Calculations on N_O in a-InGaZnO4 (at an O site originally bonded to Ga at 1.89 Å, Zn at 1.95 Å, In at 2.12 Å) with HSE06 (relaxed in HSE06) (remark: a learned potential made the glass; not checked against measurements, and a related check on crystals missed; the RPA puts such levels lower in energy; one site in one model; includes a lasting rearrangement of the glass) yield a (+1/-1) charge transition level below the CBM of 0.95 eV.